First-principles data

* free pair of neutral sodium and arsenic atoms, head-on impact, CM-frame energies, lowest electronic state obtained: scalar-relativistic CCSD(T) (remark: not checked against measurements) internuclear separation at closest approach for E = 1000 eV 0.4485 Å, internuclear separation at closest approach for E = 3000 eV 0.2958 Å
* free pair of neutral chromium and niobium atoms, head-on impact, CM-frame energies, lowest electronic state obtained: scalar-relativistic CCSD(T) (remark: not checked against measurements; less sure, as one determinant describes the pair poorly) internuclear separation at closest approach for E = 1 eV 1.523 Å, internuclear separation at closest approach for E = 3 eV 1.465 Å, internuclear separation at closest approach for E = 10 eV 1.353 Å
* free pair of neutral zinc and gallium atoms, head-on impact, CM-frame energies, lowest electronic state obtained: scalar-relativistic CCSD(T) (remark: not checked against measurements) internuclear separation at closest approach for E = 1 eV 2.011 Å, internuclear separation at closest approach for E = 3 eV 1.799 Å, internuclear separation at closest approach for E = 10 eV 1.521 Å, internuclear separation at closest approach for E = 30 eV 1.260 Å, internuclear separation at closest approach for E = 100 eV 1.003 Å, internuclear separation at closest approach for E = 300 eV 0.788 Å
* free pair of neutral aluminum and cobalt atoms, head-on impact, CM-frame energies, lowest electronic state obtained: scalar-relativistic LDA (remark: not checked against measurements) internuclear separation at closest approach for E = 1 eV 1.555 Å, internuclear separation at closest approach for E = 3 eV 1.475 Å, internuclear separation at closest approach for E = 10 eV 1.299 Å, internuclear separation at closest approach for E = 30 eV 1.094 Å, internuclear separation at closest approach for E = 100 eV 0.869 Å, internuclear separation at closest approach for E = 300 eV 0.656 Å
* an isolated pair of neutral Li and Mn atoms, lowest electronic state found, head-on collision, by centre-of-mass energy: scalar-relativistic MP2 (remark: not checked against measurements) internuclear separation at closest approach for E = 3000 eV 0.1468 Å
* an isolated pair of neutral C and Ti atoms, lowest electronic state found, head-on collision, by centre-of-mass energy: scalar-relativistic LDA (remark: not checked against measurements) internuclear separation at closest approach for E = 1000 eV 0.3253 Å, internuclear separation at closest approach for E = 3000 eV 0.1981 Å
* free pair of neutral magnesium and arsenic atoms, head-on impact, CM-frame energies, lowest electronic state obtained: scalar-relativistic PBE0 (remark: not checked against measurements) internuclear separation at closest approach for E = 1000 eV 0.4614 Å, internuclear separation at closest approach for E = 3000 eV 0.3053 Å
* free pair of neutral arsenic and palladium atoms, head-on impact, CM-frame energies, lowest electronic state obtained: scalar-relativistic LDA (remark: not checked against measurements) internuclear separation at closest approach for E = 1000 eV 0.632 Å, internuclear separation at closest approach for E = 3000 eV 0.4573 Å
* free pair of neutral oxygen and antimony atoms, head-on impact, CM-frame energies, lowest electronic state obtained: scalar-relativistic LDA (remark: not checked against measurements) internuclear separation at closest approach for E = 1000 eV 0.469 Å, internuclear separation at closest approach for E = 3000 eV 0.3029 Å
* free pair of neutral helium and zinc atoms, head-on impact, CM-frame energies, lowest electronic state obtained: scalar-relativistic ωB97M-V (remark: not checked against measurements) internuclear separation at closest approach for E = 1 eV 1.825 Å, internuclear separation at closest approach for E = 3 eV 1.411 Å, internuclear separation at closest approach for E = 10 eV 1.057 Å, internuclear separation at closest approach for E = 30 eV 0.804 Å, internuclear separation at closest approach for E = 100 eV 0.555 Å, internuclear separation at closest approach for E = 300 eV 0.3698 Å
* free pair of neutral nickel and rubidium atoms, head-on impact, CM-frame energies, lowest electronic state obtained: scalar-relativistic MP2 (remark: not checked against measurements; less sure, as one determinant describes the pair poorly) internuclear separation at closest approach for E = 1 eV 1.987 Å
* free pair of neutral hydrogen and boron atoms, head-on impact, CM-frame energies, lowest electronic state obtained: scalar-relativistic MP2 (remark: not checked against measurements) internuclear separation at closest approach for E = 1000 eV 0.0550 Å
* an isolated pair of neutral In and La atoms, lowest electronic state found, head-on collision, by centre-of-mass energy: scalar-relativistic MP2 (remark: not checked against measurements) internuclear separation at closest approach for E = 1 eV 2.278 Å, internuclear separation at closest approach for E = 3 eV 2.126 Å, internuclear separation at closest approach for E = 10 eV 1.878 Å, internuclear separation at closest approach for E = 30 eV 1.597 Å, internuclear separation at closest approach for E = 100 eV 1.268 Å, internuclear separation at closest approach for E = 300 eV 0.999 Å
* an isolated pair of neutral Ru and Te atoms, lowest electronic state found, head-on collision, by centre-of-mass energy: scalar-relativistic PBE0 (remark: not checked against measurements) internuclear separation at closest approach for E = 1000 eV 0.712 Å, internuclear separation at closest approach for E = 3000 eV 0.513 Å
* an isolated pair of neutral Kr and Nb atoms, lowest electronic state found, head-on collision, by centre-of-mass energy: scalar-relativistic MP2 (remark: not checked against measurements) internuclear separation at closest approach for E = 1 eV 2.260 Å, internuclear separation at closest approach for E = 3 eV 2.039 Å, internuclear separation at closest approach for E = 10 eV 1.758 Å, internuclear separation at closest approach for E = 30 eV 1.475 Å, internuclear separation at closest approach for E = 100 eV 1.166 Å, internuclear separation at closest approach for E = 300 eV 0.897 Å
* an isolated pair of neutral Ar and Hf atoms, lowest electronic state found, head-on collision, by centre-of-mass energy: scalar-relativistic CCSD(T) (remark: not checked against measurements; lacks spin-orbit coupling, which matters here) internuclear separation at closest approach for E = 1 eV 2.379 Å, internuclear separation at closest approach for E = 3 eV 2.037 Å, internuclear separation at closest approach for E = 10 eV 1.706 Å, internuclear separation at closest approach for E = 30 eV 1.402 Å, internuclear separation at closest approach for E = 100 eV 1.086 Å